Simulation summary

crystal, space group, case, method, remark, result
fully strained (unrelaxed in-plane) epitaxial Pt layer on Ir(111), -, 3 monolayers, r²SCAN+rVV10, -, "work function, φ 5.91 eV; nearest-neighbour distance between first-layer atoms and substrate Ir atoms 2.75 Å; average Bader charge of the first-layer atoms -0.04 e; magnitude of the topmost atomic layer's Hirshfeld magnetic moment per atom (spin only) 0.00 μB; Ed − EF of the surface layer -2.39 eV"
RhAl, Pm-3m, "freestanding 0.63 nm (110) film, 3 atomic layers, with 8 N atoms/nm² adsorbed in an ordered layer on the top face", RPBE on rescaled r²SCAN geometries, this method missed its lab check on elements' work functions, WF (avg. of top and bottom faces) 5.22 eV
fully strained (unrelaxed in-plane) epitaxial Ni layer on Ag(110), -, 2 monolayers, r²SCAN+rVV10, "two layers have merged into one denser, buckled layer", "work function, φ 5.03 eV; nearest-neighbour distance between first-layer atoms and substrate Ag atoms 2.76 Å; average Bader charge of the first-layer atoms 0.05 e; magnitude of the topmost atomic layer's Hirshfeld magnetic moment per atom (spin only) 0.88 μB; Ed − EF of the surface layer -1.74 eV"
fully strained (unrelaxed in-plane) epitaxial Pd layer on V(110), -, 1 monolayer, r²SCAN+rVV10, the slab's magnetism may be an artefact, "work function, φ 4.25 eV; nearest-neighbour distance between first-layer atoms and substrate V atoms 2.59 Å; average Bader charge of the first-layer atoms -0.43 e; magnitude of the topmost atomic layer's Hirshfeld magnetic moment per atom (spin only) 0.00 μB; Ed − EF of the surface layer -2.86 eV"
Cl adatom layer on NiAl(110) terminated by both Al and Ni atoms, -, 0.94 nm² cell, rev-vdW-DF2, lies above a mixture of thinner and denser layers in rev-vdW-DF2, "WF at 7.5 per nm² 5.04 eV; q_Bader per adsorbate (average, 7.5 nm⁻²) -0.72 e"
"initially bare Ag(100), after adsorbing 0.8 Br per nm²", -, 1.33 nm² cell, r²SCAN+rVV10, this method missed its lab check on level shifts, electronic work function 4.51 eV; change in surface work function compared with the surface before modification 0.24 eV
Mo/N-terminated β-Mo2N(001) with an adsorbed layer of NH3, -, 1.08 nm² cell, rev-vdW-DF2, -, "WF at 0.9 per nm² 3.51 eV; q_Bader per adsorbate (average, 0.9 nm⁻²) 0.07 e; WF at 3.7 per nm² 2.60 eV; q_Bader per adsorbate (average, 3.7 nm⁻²) -0.02 e; WF at 5.6 per nm² 2.56 eV; q_Bader per adsorbate (average, 5.6 nm⁻²) -0.09 e"
"NiSi(010) (Pnma, b < a and b < c) with 10.6 F atoms per nm² adsorbed on the clean surface", -, 1.13 nm² cell, RPBE//r²SCAN+rVV10, "a rebuilt layer, which a real surface needn't reach; the starting surface has a lower form", electronic work function 6.12 eV; change in surface work function compared with the surface before modification 1.58 eV